DFT results

r²SCAN predicts that Nb3V2W4 (P-3m1) has a density of states at the Fermi energy including spin-orbit interaction of 0.81 per eV per atom and a binding energy per atom relative to free atoms (SOC included) of 6.52 eV per atom.

r²SCAN+rVV10 predicts that Co2TaS3 (P2_1/m, no. 11) has an avg. Bader charge (Co) of 0.42 e, an avg. Bader charge (Ta) of 1.78 e and an avg. Bader charge (S) of -0.87 e.

r²SCAN predicts that LaCoGa2 (Cmmm, no. 65) has a mean Co spin magnetic moment including the spin polarization it induces of 1.16 μ_B.

r²SCAN predicts that VNiGe (Pnma, no. 62) has an occupation n_4p per Ge atom of 3.3 and a Ge 4p-band center vs. EF (occupied states) of -4.06 eV.

r²SCAN predicts that KAlP4O12 (C2/m) has a formation energy per atom of -2.53 eV per atom.

r²SCAN+rVV10 gives Ba4RhCu (P2/m, no. 10) an elastic constant C44 of 6.9 GPa, an elastic constant C55 of 4.2 GPa, an elastic constant C66 of 6.1 GPa, an elastic constant C15 of -1.3 GPa, an elastic constant C25 of -2.2 GPa and an elastic constant C35 of -1.8 GPa.

r²SCAN gives Mn2C (Pnnm) a reflectivity (450 nm) of 47 %, a reflectivity (550 nm) of 47 %, a reflectivity (633 nm) of 49 % and a reflectivity (650 nm) of 49 %.

r²SCAN gives HfTa5B4 (P4/m, no. 83) a spectral position of the reflectivity minimum of 730 nm and a reflectance at the dip minimum of 46 %.

r²SCAN gives LaMg2Al10 (Fmmm) a reflectivity (450 nm) of 80 %, a reflectivity (550 nm) of 82 %, a reflectivity (633 nm) of 82 % and a reflectivity (650 nm) of 82 %.

r²SCAN predicts that Sc2AgGa9 (P4/mmm, no. 123) has a reflectivity (450 nm) of 75 %, a reflectivity (550 nm) of 76 %, a reflectivity (633 nm) of 76 % and a reflectivity (650 nm) of 76 %.

r²SCAN gives Fe4CoSiB2 (I4/mcm, no. 140) an unscreened Drude plasma frequency ħω_p of 3.95 eV, an absorptance averaged over the solar spectrum in the opaque limit of 41 %, a VLT (10 nm film) of 25 % and an average imaginary part of the interband relative permittivity (800–2500 nm) of 35.

r²SCAN+rVV10 gives kagome KV3Sb5 an avg. Bader charge (K) of 0.82 e, an avg. Bader charge (V) of 0.71 e and an avg. Bader charge (Sb) of -0.59 e.

r²SCAN+rVV10 gives Sb-121 Moessbauer spectrometry of Yb3SbIBr2 (P4/mmm, no. 123) a Sb Mössbauer isomer shift with respect to InSb of 1.88 mm/s, a nuclear quadrupole coupling constant of antimony of 1.17 mm/s, an electric field gradient Vzz at Sb of -2.68 ×10²¹ V/m² and a quadrupole asymmetry parameter for antimony of 0.00.

r²SCAN+rVV10 gives NaAg2TcBr8 (P2/m) an electric field gradient Vzz at Na of 0.34 ×10²¹ V/m², a quadrupole asymmetry parameter for sodium of 0.46, an absolute value of the nuclear quadrupole coupling constant of sodium of 0.846 MHz, a max. NQR freq. (Na) of 0.437 MHz, an electric field gradient Vzz at Ag of -2.25 ×10²¹ V/m² and a quadrupole asymmetry parameter for silver of 0.14.

r²SCAN gives YCo2Cu (R3m, no. 160) a magnetisation μ0M of 0.47 T and a spin polarisation at the Fermi level of -5 %.

r²SCAN+rVV10 gives CuGe2Te4 (P-42m, no. 111) a formation energy per atom of -0.01 eV per atom.

r²SCAN gives Co3Ni2Rh2 (C2/m, no. 12) a μ_Ni of 0.87 μ_B and a μ_Rh of 0.91 μ_B.

r²SCAN predicts that CaNi5 (Imma, no. 74) has an interband ε2 at 0.5 eV of 54, an interband ε2 at 0.75 eV of 40, an interband ε2 at 1 eV of 42, an interband ε2 at 1.25 eV of 28, an interband ε2 at 1.5 eV of 26 and an interband ε2 at 2 eV of 19.

r²SCAN predicts that Ag3PuI2F6 (C2/m, no. 12) has a magnetic moment per atom of 0.00 μ_B/atom.

r²SCAN gives TiPtAuZn (F-43m, no. 216) an atomic volume of 15.6 Å^3/atom.

r²SCAN predicts that Ir-193 Moessbauer spectrometry of LaIrPO (P4/nmm, no. 129) has an iridium isomer shift referenced to metallic iridium of -0.50 mm/s.

r²SCAN+rVV10 predicts that NaBaP (P-62m, no. 189) has an elastic constant C11 of 62.8 GPa, an elastic constant C12 of 20.9 GPa, an elastic constant C13 of 22.8 GPa, an elastic constant C33 of 78.7 GPa and an elastic constant C44 of 29.3 GPa.

r²SCAN gives Ni2ZrGe (P6_3/mmc, no. 194) a μ_Ni of 0.12 μ_B.

r²SCAN+rVV10 gives K3GaSe3 (P2_1/c, no. 14) a formation energy per atom of -1.27 eV per atom.

r²SCAN predicts that BaNd2Ti3O10 (Cmcm, no. 63) (remark: 4f levels left out) has a theoretical smallest direct gap of 2.57 eV.

r²SCAN+rVV10 shifted to the HSE06 gap predicts that C24H24FeN6O2Se2 (P-1, no. 2) has a theoretical offset of the absorption onset above the band gap of 0.10 eV, a direct-transition absorption onset at α = 10 × 10⁴ cm⁻¹ of 4.49 eV, an optical absorption coefficient for vertical transitions at a wavelength of 589 nm of 0.00 per μm and a limiting efficiency of a 0.5-micrometre-thick solar cell based on the direct absorption spectrum of 10.4 %.

r²SCAN predicts that Ca3AuGa2 (Cmmm, no. 65) has a mean atoms-in-molecules (AIM) basin volume for Ca of 14.4 Å³, a mean atoms-in-molecules (AIM) basin volume for Au of 35.3 Å³ and a mean atoms-in-molecules (AIM) basin volume for Ga of 32.8 Å³.

r²SCAN predicts that Ho6NpO12 (R-3) (remark: 4f levels left out) has a theoretical bandgap of 2.23 eV.

r²SCAN predicts that MgWO4 (C2/c) has an avg. Bader charge (Mg) of 1.79 e, an avg. Bader charge (W) of 3.11 e and an avg. Bader charge (O) of -1.22 e.

r²SCAN predicts that CaScPt2Ga (I-4m2, no. 119) has an occupation n_4p per Ga atom of 2.5 and a Ga 4p-band center vs. EF (occupied states) of -3.20 eV.

r²SCAN+U shifted to the HSE06 gap predicts that Tl2PbUBr8 (P-1, no. 2) has a refractive index n at 29° from [100] (λ = 589 nm) of 1.94, a RI at 589 nm (22° from the c axis) of 2.04 and an index of refraction at 589 nm along a principal axis tilted 51° from b of 2.08.

r²SCAN+U gives CuV6O15 (P1) a magnetic moment per atom of 0.05 μ_B/atom.